Simulation summary

[ωB97M-V/C-PCM//B3LYP-D4] wet chemical oxidation of the Ga-P bond in GaP (cluster model GaCl2(H2O)-PH2) by aqueous Br2, reactants plus 3 explicit H2O, etchant conc. 1 M, multistep oxidative route (remark: this method missed its lab check; includes the metal's uptake of water; the metal may hold too few waters): Gibbs energy of the intermediate relative to the separated reactants (with the bond whole and no new group other than water on the metal after the oxidant has split, 25 °C) = -165.5 kJ/mol
[ωB97M-V/SMD//B3LYP-D4] the aqueous cleavage of the Zr-N bond of Zr(OH)3-NHZr(OH)3 (a cluster model of the oxidised surface of a nitride of Zr) by HF, 3 further explicit waters, etchant at 1 mol/L, a path on which the metal first binds the new group (remark: this method missed its lab check; includes the metal's uptake of water; the metal may hold too few waters; forms with a further bridge, which can be much lower, were left out): G_rel of the intermediate after coordination of a new non-water ligand to the metal and before bond cleavage (25 °C, reference: separated reactants) = -197.2 kJ/mol, Gibbs energy at 25 °C of the second transition state, where the zirconium–nitrogen bond breaks, referenced to infinitely separated reactants = -141.1 kJ/mol